We ran r2SCAN meta-GGA on Ba2InPO6 in Fm-3m (+0.75% biaxial strain in the (001) plane) and found that its E_strain is 1.196 meV/atom and its mean in-plane stress (negative in compression) is 2.030 GPa. When post-perovskite CaSnO3 (+2% uniaxial strain along [100]) is calculated with DFT (PBEsol), the E_strain is 4.725 meV/atom and the uniaxial normal stress (compression negative) is 6.162 GPa. We ran r2SCAN meta-GGA on SrZnCdF6 in P312 (+2% biaxial strain in the (0001) plane, other dimensions held) and found that its E_strain is 6.376 meV/atom and its mean in-plane stress (negative in compression) is 3.194 GPa. We ran r2SCAN meta-GGA on TeO3 in R-3c (+1.2% biaxial strain in the (0001) plane) and found that its E_strain is 1.230 meV/atom and its mean in-plane stress (negative in compression) is 1.792 GPa. When ordered Ga0.8Al0.2P0.4As0.6 in R3m, #160 (-3% biaxial strain in the (0001) plane) is calculated with SevenNet-l3i5 (machine-learned potential), the E_strain is 19.22 meV/atom and the mean in-plane stress (negative in compression) is -4.785 GPa. We ran DFT (PBEsol) on ordered In0.8Ga0.2P0.4Sb0.6 in R3m, #160 (+2% biaxial strain in the (0001) plane) and found that its E_strain is 7.540 meV/atom and its mean in-plane stress (negative in compression) is 1.983 GPa. We ran PET-OMat-S (machine-learned potential) on CaZrN2 in R-3m, #166 (-0.5% biaxial strain in the (0001) plane) and found that its E_strain is 0.849 meV/atom and its mean in-plane stress (negative in compression) is -2.042 GPa. We ran rigid-ion Morse (force field) on BaNiO2 in Cmcm, #63 (+1.2% shear strain between [001] and [010]) (remark: doubtful: it relaxed to a cell whose proportions differ from the given one's by over 8%) and found that its E_strain is 0.249 meV/atom and its shearing stress (τ) is 0.390 GPa. We ran MS0 on cubic pyrochlore Ca2Ta2O7 (-3% uniaxial strain along [111]) and found that its E_strain is 11.09 meV/atom and its uniaxial normal stress (compression negative) is -8.818 GPa. When AlBN2 in Cm, #8 (+0.5% biaxial strain in the (100) plane) is calculated with r2SCAN+rVV10, the E_strain is 0.738 meV/atom and the mean in-plane stress (negative in compression) is 2.939 GPa. We ran rigid-ion Morse (force field) on MgSiO3 post-perovskite in Cmcm, #63 (+2% uniaxial strain along [010]) and found that its E_strain is 3.679 meV/atom and its uniaxial normal stress (compression negative) is 6.725 GPa. We ran r2SCAN meta-GGA on RbIn2TlSe4 in P-6m2, #187 (-1% biaxial strain in the (10-10) plane) and found that its E_strain is 1.303 meV/atom and its mean in-plane stress (negative in compression) is -0.754 GPa. When Mg3ZnO4 in C2/m (-0.8% biaxial strain in the (010) plane) is calculated with DFT (PBEsol), the E_strain is 1.642 meV/atom and the mean in-plane stress (negative in compression) is -2.976 GPa. We ran DFT-LDA on CaPb2SnTe4 in P4/mmm (+2.4% biaxial strain in the (001) plane) and found that its E_strain is 14.29 meV/atom and its mean in-plane stress (negative in compression) is 2.833 GPa. We ran vdW-DF-C09 on Mg2Pb2SnS5 in R3m, #160 (+2.4% uniaxial strain along [0001], other dimensions held) and found that its E_strain is 4.125 meV/atom and its uniaxial normal stress (compression negative) is 2.453 GPa. We ran HSE06+D3(BJ) on Hf2SnS4TeSe in Cm, #8 (+1.12% shear strain between [100] and [010]) and found that its E_strain is 0.166 meV/atom and its shearing stress (τ) is 0.190 GPa. We ran rVV10 on Tl2ICl in Amm2 (+0.5% biaxial strain in the (001) plane) and found that its E_strain is 0.256 meV/atom and its mean in-plane stress (negative in compression) is 0.229 GPa. We ran PET-OMAD-S (machine-learned potential) on Al2NP in Pmn21, #31 (+1.5% biaxial strain in the (001) plane) and found that its E_strain is 5.476 meV/atom and its mean in-plane stress (negative in compression) is 3.933 GPa. When Ga2AlP2As in P3m1, #156 (+1.2% biaxial strain in the (0001) plane) is calculated with DFT (PBEsol), the E_strain is 3.041 meV/atom and the mean in-plane stress (negative in compression) is 2.070 GPa. When ordered Ba0.5Sr0.5Te in P4/mmm, #123 (+2% uniaxial strain along [001], other dimensions held) is calculated with WC, the E_strain is 4.144 meV/atom and the uniaxial normal stress (compression negative) is 1.551 GPa. We ran r2SCAN meta-GGA on ordered AlP0.75Sb0.25 in R3m, #160 (+2.4% uniaxial strain along [0001]) and found that its E_strain is 5.819 meV/atom and its uniaxial normal stress (compression negative) is 3.442 GPa. When dhcp Pd (-0.8% uniaxial strain along [11-20]) is calculated with MEAM (force field), the E_strain is 0.481 meV/atom and the uniaxial normal stress (compression negative) is -1.338 GPa. When CaAlGa3O7 in P1, #1 (-1% uniaxial strain along [010]) is calculated with DFT (PBEsol), the E_strain is 0.282 meV/atom and the uniaxial normal stress (compression negative) is -0.686 GPa. When SrAgO2 in C2/m, #12 (+2.4% uniaxial strain along [001], other dimensions held) is calculated with DFT (PBEsol), the E_strain is 3.251 meV/atom and the uniaxial normal stress (compression negative) is 2.820 GPa. We ran DFT-LDA on La2SeF2Cl2 in R-3m, #166 (+1.2% uniaxial strain along [1-100]) and found that its E_strain is 1.042 meV/atom and its uniaxial normal stress (compression negative) is 1.286 GPa. When TaRhSn in F-43m, #216 (+4.5% biaxial strain in the (001) plane, other dimensions held) is calculated with r2SCAN meta-GGA, the E_strain is 87.86 meV/atom and the mean in-plane stress (negative in compression) is 14.55 GPa. When Ge2Si in P3m1 (-1.5% biaxial strain in the (0001) plane) is calculated with PET-OMat-S (machine-learned potential), the E_strain is 5.417 meV/atom and the mean in-plane stress (negative in compression) is -2.631 GPa. We ran PET-MAD-S 1.6 (machine-learned potential) on WP2 in C2/m (-3% uniaxial strain along [100]) and found that its E_strain is 12.43 meV/atom and its uniaxial normal stress (compression negative) is -9.279 GPa. When NaHf2N3 in P-3m1 (+1% biaxial strain in the (0001) plane, other dimensions held) is calculated with vdW-DF3-opt2, the E_strain is 3.451 meV/atom and the mean in-plane stress (negative in compression) is 4.694 GPa. When MgTe in F-43m, #216 (+2.25% shear strain between [001] and [110]) is calculated with PET-OMat-S (machine-learned potential), the E_strain is 0.727 meV/atom and the shearing stress (τ) is 0.316 GPa. We ran r2SCAN meta-GGA on NaYSeTe in I212121, #24 (+1.6% biaxial strain in the (001) plane) and found that its E_strain is 2.729 meV/atom and its mean in-plane stress (negative in compression) is 0.854 GPa. When FeAuF6 in R-3, #148 (-0.8% biaxial strain in the (10-10) plane) is calculated with MACE-MPA-0 (machine-learned potential), the E_strain is -25.17 meV/atom and the mean in-plane stress (negative in compression) is 1.010 GPa.